Simulation summary

We ran r²SCAN on an O atom (bonded to 2 In and 2 Zn at 2.00 to 2.23 Å) in reduced-density amorphous InGaZnO4 (ρ = 4.75 g cm⁻³) (non-defective cell, melt-quench realization 6) (remark: such values missed their lab check; a learned potential made the glass) and found that its C_Q(¹⁷O) is -2.55 MHz and its η (EFG) is 0.40.